First-principles data

The reaction O-H* + Hf(NEtMe)4 → O-Hf(NEtMe)3* + HNEtMe (Hf(NEtMe)4 = tetrakis(ethylmethylamido)hafnium) at a full inhibitor layer of ethanol (bound by EtOH + OH* → C2H5O* + H2O; 5.9 per nm²) on amorphous HfO₂ surface with an OH density of 6.7 nm⁻² (A = 1.19 nm² per cell) was studied in ωB97M-V//r2SCAN+rVV10 (remark: not checked against measurements; a lower path may exist; crowded by its periodic images; from a constrained structure, not a true saddle; one patch of a glass that a learned potential made), where its activation barrier from the adsorbed state equals 5.06 eV.